Calculated properties

A-type lanthanum oxide, vacancy on the oxygen sublattice adjacent to an aluminum substitutional on lanthanum (V_O–Al_La), charge +1, spin 1/2, on the O site with 6 La at a mean 2.73 Å, about Cs symmetry, nucleus: La with 7 O at 2.32 to 2.73 Å, 7.43 Å from the atom with the most spin, mean of 2 alike
functional: PBEsol on HSE06 geometries
remark: the isotropic part lacks core polarization
isotropic ¹³⁹La hyperfine coupling a: 16.1 MHz
axial ¹³⁹La hyperfine coupling b (A∥ = a + 2b): 0.17 MHz